DFT results

Q: What does Boltzmann equation in r2SCAN give for rhombohedral Sr3Sc(BO3)3 in R-3?
A: The share of the lattice thermal conductivity that is tunnelling between modes at 300 K by the Boltzmann equation in r2SCAN is 22.73 %, the ratio of the best direction's lattice thermal conductivity to the worst's at 300 K by the Boltzmann equation in r2SCAN is 1.31, the lattice thermal conductivity in its worst direction at 300 K by the Boltzmann equation in r2SCAN is 1.78 W/(m K), the mean width of the phonons, as a share of their frequency, at 300 K by the Boltzmann equation in r2SCAN is 2.60 % and the mean lattice thermal conductivity in r2SCAN at 300 K is 1.97 W/(m K).